Computed values

formula; system; method; remark; result
CH3CH2SH(ads) on the clean (110) face of GaAs; undissociated, 0.74 molecules/nm²; r2SCAN+rVV10; -; "shortest S_ads–Ga_surf bond distance 2.50 Å; largest change in d(S–H) from the free to the adsorbed molecule 0.027 Å"
EtSH adsorbed on bare β-Ga2O3(010); coverage 0.73 per nm², intact; r2SCAN+rVV10; "the surface is metastable, as it has a lower form; at best metastable, as a reacted form is lower in r2SCAN+rVV10"; "shortest S_ads–Ga_surf bond distance 2.38 Å; shortest hydrogen bond donated by the adsorbate's S-H group, H···O distance 1.78 Å; largest change in d(S–H) from the free to the adsorbed molecule 0.036 Å; largest change in d(S–C) from the free to the adsorbed molecule 0.012 Å"